Simulation summary

copper dialuminide in I4/mcm, tetragonal, 0.2 at% Al above stoichiometry by r²SCAN + transition-state theory with r²SCAN vibrations (remark: this method missed its lab check on diffusion in compounds; a lower path may exist) => in-plane (basal) diffusion activation energy Q at 300 °C for net transport of entire formula units (not tracer diffusion) 1.98 eV, log10 of the mass-transport (not tracer) diffusion coefficient of whole formula units in cm²/s at 100 °C in the basal plane -27.5, log10 of the mass-transport (not tracer) diffusion coefficient of whole formula units in cm²/s at 300 °C in the basal plane -18.1, log10 of the mass-transport (not tracer) diffusion coefficient of whole formula units in cm²/s at 400 °C in the basal plane -15.5, basal-plane Arrhenius prefactor of the formula-unit diffusivity for net mass transport, non-tracer 0.2 cm²/s, basal-plane activation volume for net diffusive transport of whole formula units (not tracer diffusion) 1.00 atomic volumes
aqueous equilibrium [Bi(H2O)8]³⁺ + C6H5O7³⁻ ⇌ [Bi(C6H5O7)(H2O)4] + 4 H2O, ligand, in any protonation state: citrate by ωB97M-V/C-PCM//B3LYP-D4 with no outer waters (remark: the same calculation in ωB97M-V/SMD missed its lab check) => log10 of the stability constant at 25 °C 50.7
gaseous Nb(NH2)3, name: triamidoniobium by ωB97M-V//ωB97X-D3(BJ) => Nb 4d AO contribution to the ionized MO (vertical ionization) 80 %, N 2p AO contribution to the ionized MO (vertical ionization) 6 %, Nb 5s AO contribution to the ionized MO (vertical ionization) 6 %, H 1s AO contribution to the ionized MO (vertical ionization) 5 %, root-mean-square (RMS) radius of the orbital from which the electron is removed in vertical ionization 1.4 angstrom
diiridium phosphide in Fm-3m, cubic by rev-vdW-DF2 (remark: not checked against measurements) => ΔHf (from solid Ir and black phosphorus) -0.35 eV atom⁻¹
180° DW on (10-10) in wurtzite-type Al₀.₅₈₃Y₀.₄₁₇N, IDB* zigzag wall, one random alloy configuration, 216-site supercell by PBEsol on r²SCAN+rVV10 geometries (remark: not checked against measurements; the walls aren't all flat) => EDW 93 mJ/m², average Peierls-type barrier for one-step motion of a flat domain wall 228 mJ/m²
gas-phase dissociation Ti(NEt2)⁻ → Ti + NEt2⁻ by ωB97M-V//ωB97X-D3(BJ) (remark: not checked against measurements; a ground state's spin is unsure) => energy change on dissociation at 0 K 2.74 eV
the gas-phase dissociative ionization e⁻ + AlCl → Al + Cl⁺ + 2 e⁻ by B2GP-PLYP-D3(BJ)//ωB97X-D3(BJ) (remark: not checked against measurements) => thermodynamic threshold energy at 0 K 18.04 eV
tetragonal (P42/nmc) ZrO2 with Sc on 12.5% of the cation sites and F on 6.25% of the anion sites, stress-free, one quasi-random Zr28Sc4O60F4 cell by DFT-PBEsol (remark: not checked against measurements; the tetragonal cell has distorted in this method) => calculated band-gap energy (counting any defect levels) 4.12 eV